{"compound": "c-In2O3", "system": "defect pair of an oxygen self-interstitial and a tin dopant on an indium site, charge -1, on the In site with 6 O at 2.13 to 2.23 Å, atom: O with 1 Sn at 2.06 Å, 3 In at 2.15 to 2.31 Å and 6 O at 2.49 to 2.65 Å, part of the defect", "method": "HSE06 ΔSCF on r²SCAN geometries", "remark": "such values missed their lab check", "core-level O 1s binding-energy shift (relative to the perfect crystal) [eV]": -1.43}
{"compound": "Li_i in amorphous SiO2", "system": "net charge +1, mean of per-cell minimum-energy sites", "method": "r2SCAN", "remark": "this method missed its lab check; a learned potential made the glass", "distance from Li to its nearest atom [Å]": 1.94}
{"compound": "gas-phase reaction cyclo[C(CH(CH3)2)CH2CH2C(CH3)CHCH] → cyclo[C(CH3)CH2CH2C(CHCH3)CHCH] + CH3", "method": "a collision-limit estimate on CCSD(T)//PBE0-D3(BJ) with Lindemann falloff", "remark": "not checked against measurements", "log10 of an upper bound on the rate constant in s⁻¹ (300 °C, in 100 Pa of N2)": -6.4}
{"compound": "bare NiSi(010) slab cut from the Pnma cell with b as its shortest edge", "system": "reaction MoCl5 → MoCl4* + Cl* at a full inhibitor layer of aniline (bound by aniline → C6H6N* + H*; 2.7 per nm²), 1.13 nm² surface unit cell, gas-phase pressure of 10 Pa", "method": "transition-state theory on r²SCAN+rVV10", "remark": "not checked against measurements; an unconfirmed saddle; the slab has a lower form; with estimated vibrations", "Arrhenius activation energy of the reaction from the adsorbed state (400 °C) [eV]": 0.42, "log10 of the prefactor of the reaction from the adsorbed state in s⁻¹ (400 °C)": 13.2, "log10 of the rate constant of the reaction from the adsorbed state in s⁻¹ (400 °C)": 10.1, "log10 of the reverse rate constant in s⁻¹ (400 °C)": 9.9, "log10 of the forward rate per site in s⁻¹, ignoring the reverse reaction (400 °C)": 4.1}
{"compound": "bare Ru(0001)", "system": "reaction C6H13S* → C6H12 + SH* at a full inhibitor layer of hexanethiol (bound by HexSH → C6H13S* + ½ H2; 5.7 per nm²), 1.57 nm² cell", "method": "r²SCAN+rVV10", "remark": "this method missed its lab check on layers' densities and losses; other bonds change too", "reaction energy (to the separated products) [eV]": 1.92, "desorption energy of the gaseous product [eV]": 0.55}
{"compound": "the aqueous equilibrium [CeCl(H2O)7]²⁺ ⇌ [CeCl(OH)(H2O)6]⁺ + H⁺", "method": "PBE0-D3(BJ)/SMD//B3LYP-D4 with no outer waters and a literature proton hydration energy", "remark": "the same calculation in ωB97M-V/SMD missed its lab check; the method's mean absolute error on like measurements is 4.1 log units", "pKa at 25 °C": 9.2}
{"compound": "an adlayer of atomic C on Ir(111)", "system": "1.03 nm² cell", "method": "RPBE//rev-vdW-DF2", "remark": "a forced packing, past saturation; lies above a mixture of thinner and denser layers in rev-vdW-DF2", "mean formation energy per adsorbate (13.6 per nm², against CH4(g) and H2(g)) [eV]": 3.27}
{"compound": "free-standing (100) film of 4 cation layers cut from body-centred tetragonal (P42/mnm) AlN", "system": "bare slab, Miller indices for a 5.3 × 5.3 × 3.1 Å cell", "method": "one-shot HSE06 on r²SCAN+rVV10 orbitals and geometries", "remark": "not checked against measurements", "surface energy (mean of both faces) [J/m²]": 1.7, "energy relative to the bulk wurtzite (P63mc) phase [meV per cation]": 489.9, "energy of the crystal that it was cut from relative to the bulk wurtzite (P63mc) phase [meV per cation]": 66.6}
{"compound": "gas-phase reaction TiMe(NMe2)3 → Ti(NMe2)3 + Me", "method": "a collision-limit estimate on ωB97M-V//PBE0-D3(BJ)", "remark": "not checked against measurements", "log10 of an upper bound on the high-pressure rate constant in s⁻¹ (200 °C)": -11.0, "log10 of an upper bound on the high-pressure rate constant in s⁻¹ (300 °C)": -6.0, "log10 of an upper bound on the high-pressure rate constant in s⁻¹ (400 °C)": -2.4}
{"compound": "RhSn4", "space_group": "I41/acd", "system": "r2SCAN structure", "method": "LAK", "ballistic conductance per area (across the (001) plane) [×10¹⁵ S/m²]": 0.238, "ballistic conductance per area (across the (100) plane) [×10¹⁵ S/m²]": 0.333, "ballistic conductance per area (across the (110) plane) [×10¹⁵ S/m²]": 0.351, "ballistic conductance per area (across the (101) plane) [×10¹⁵ S/m²]": 0.335, "ballistic conductance per area (across the (111) plane) [×10¹⁵ S/m²]": 0.351}
{"compound": "alpha-Al2O3", "space_group": "R-3c", "system": "nitrogen dopant on an oxygen site, charge -1, C2 symmetry, local vibrational mode: the only one", "method": "r2SCAN", "share of the mode's kinetic energy (on the defect's N)": 0.75, "share of the mode's kinetic energy (on an Al 1.82 Å from the defect's N, the higher in share of 2 such)": 0.05, "share of the mode's kinetic energy (on an Al 1.82 Å from the defect's N, the lower in share of 2 such)": 0.05, "angle of the motion from the c axis (for the defect's N) [degrees]": 47}
{"compound": "amorphous In-Ga-Zn oxide (In:Ga:Zn = 2:1:2)", "system": "Zn atom (bonded to 5 O; to 6 O without the defect; 2.84 Å from the defect) at an O vacancy holding two H (charge +2; as one H on metal and a hydroxyl; the missing O was bonded to 2 In and 2 Zn; nearest metals In at 2.2 Å, In at 2.6 Å, Zn at 2.7 Å, Zn at 3.0 Å and In at 3.8 Å)", "method": "r2SCAN", "remark": "not checked against measurements; a learned potential made the glass; the structure isn't a minimum in HSE06; without the cell's charged background, about 0.2 eV higher per unit of positive charge; with the core hole its sign may differ", "initial-state Zn 1s binding-energy shift (relative to its element's mean in the defect-free film) [eV]": -0.23, "initial-state Zn 1s binding-energy shift (relative to the same atom without the defect) [eV]": 0.05}
{"compound": "NO(ads) → N(ads) + O(ads) on Mo(110) with 10.7 O atoms per nm² preadsorbed", "system": "A = 1.12 nm²", "method": "RPBE//rev-vdW-DF2", "remark": "not checked against measurements; the layer rearranges into a higher form than its reference, and a lower one may exist; the layer has a lower arrangement that the search missed", "reaction energy (each species adsorbed separately) [eV]": -2.97}
{"compound": "fluorinated anatase TiO2(101) surface bearing 10.3 F per nm²", "system": "ligand transfer F* + Si(CH3)4 → CH3* + SiF(CH3)3, which hands CH3 to a top Ti atom (originally bonded to 4 O and 2 F), cell area 1.16 nm²", "method": "r²SCAN+rVV10", "remark": "this method missed its lab check on barriers", "activation barrier (from the adsorbed state) [eV]": 1.99, "transition-state energy (relative to the separated reactants) [eV]": 1.63, "reverse barrier (from the adsorbed products) [eV]": 1.70, "overall barrier (largest rise from any state to a later one, desorption included) [eV]": 1.99}
{"compound": "O-site vacancy in amorphous quaternary In–Ga–Zn–O, In:Ga:Zn = 1:4:1", "system": "174-atom supercell, sample 6, EF at the CBM, referenced to ½O2", "method": "r2SCAN", "remark": "a learned potential made the glass; not checked against measurements", "formation energy at the most stable site (charge +2) [eV]": 2.87, "formation energy at the most stable site (charge 0) [eV]": 2.91}
{"compound": "amorphous InGaZnO4 (cooled at 3 K/ps)", "system": "H atom (of a hydroxyl; nearest O at 0.989 and 1.73 Å; its O has Ga at 1.87 Å (which has 4 O), Zn at 2.00 Å (4 O)) at interstitial H (charge +1; as a hydroxyl; nearest metals Ga at 2.3 Å, Zn at 2.4 Å, Zn at 2.5 Å, Ga at 2.6 Å and Zn at 3.2 Å)", "method": "LAK on r²SCAN geometries", "remark": "such values missed their lab check, which had only other elements; a learned potential made the glass", "quadrupole coupling C_Q of ²H [MHz]": 0.218, "field-gradient asymmetry η": 0.09}
{"compound": "elementary step C2H5* + * → CH3* + CH2* on Si-terminated CoSi2(111)", "method": "RPBE//rev-vdW-DF2", "activation barrier from the adsorbed reactant [eV]": 1.81}
{"compound": "o-HfO2 (Pca2₁, polar) with 1.56% of O sites vacant and uncompensated", "system": "(111) film at 0% biaxial strain, Hf32O63 cell, uniform polarization reversal with the polar and spacer layers swapping roles", "method": "r2SCAN", "remark": "the same calculation in r2SCAN+rVV10 missed its lab check; another path to the same state is lower; real films switch at far lower fields", "intrinsic coercive field from the path's steepest slope (forward) [MV/cm]": 14.8, "intrinsic coercive field from the path's steepest slope (backward) [MV/cm]": 13.5}
{"compound": "gaseous TiH(NHMe)2", "system": "name: hydridobis(methylamido)titanium", "method": "ωB97M-V//ωB97X-D3(BJ)", "remark": "not checked against measurements", "adiabatic electron affinity [eV]": 0.24}
{"compound": "the reaction CH3O* → HCHO* + H* on Si-terminated HfSi(210) (axes b < c < a)", "method": "r²SCAN+rVV10//rev-vdW-DF2", "remark": "the same calculation in rev-vdW-DF2 missed its lab check", "activation barrier from the adsorbed reactant [eV]": 1.48}
{"compound": "ZnTe", "space_group": "F-43m", "system": "nitrogen interstitial", "method": "DD-RSH-CAM", "distance from the N atom to its nearest neighbour, Te (charge +1) [Å]": 1.94, "distance from the N atom to its nearest neighbour, Zn (charge 0) [Å]": 1.94, "distance from the N atom to its nearest neighbour, Zn (charge -1) [Å]": 1.88, "distance from the N atom to its nearest neighbour, Zn (charge -3) [Å]": 1.94}
{"compound": "free-standing monolayer 1H-MoS2 with one Nb_Mo substitutional defect and one adsorbed Ta atom", "system": "at the global minimum of the potential energy surface", "method": "r²SCAN+rVV10", "remark": "a lower state that displaces an atom of the sheet isn't counted", "distance from the sheet's mid-plane [Å]": 1.78, "Bader charge of Ta [e]": 1.37, "Hirshfeld moment of Ta [μB]": 0.00, "net spin moment [μB]": 0, "shortest Ta-S distance [Å]": 2.29, "shortest Ta-Mo distance [Å]": 2.40}
{"compound": "WOF2(ads) → WF2(ads) + O(ads) on Si-terminated tetragonal WSi2(112)", "method": "harmonic transition-state theory on RPBE//rev-vdW-DF2", "remark": "the surface itself rearranges", "log10 of the backward rate constant in s⁻¹ (300 °C, per site at unit coverages)": 2.5}
{"compound": "TiSi(210) surface reaction CH3CH2CH* → CH3CH2C* + H* (Si-terminated slab, cell edges b < c < a)", "method": "harmonic transition-state theory on rev-vdW-DF2", "remark": "this method missed its lab check on barriers", "log10 of the forward rate constant in s⁻¹ (200 °C)": 4.8, "log10 of the forward rate constant in s⁻¹ (300 °C)": 6.3, "log10 of the forward rate constant in s⁻¹ (400 °C)": 7.4, "log10 of the backward rate constant in s⁻¹ (300 °C, per site at unit coverages)": 8.8}